DFT results

CaGeO3 (space group R-3c); GGA-PBE; theoretical band gap 2.90 eV